Within DFT-PBEsol, WNbVCrC3 (Pm) is found to have a cell volume per atom of 10.4 Å^3/atom.
Within DFT-PBEsol, a neutral W vacancy (site 1 of 2) in W3MoSi8 (Cmmm) (24-atom cell) is found to have an average DOS within approximately ±0.4 eV of the Fermi level of 0.215 states/eV per atom.
Within DFT-HSE06, NbWMo2 (F-43m) is found to have an average DOS within approximately ±0.2 eV of the Fermi level of 0.355 states/eV per atom and an average Fermi velocity of 8.661 10⁵ m/s.
Within mBEEF, YFe2AsP (Fmm2) is found to have a calculated VBM–CBM gap of 0.00 eV.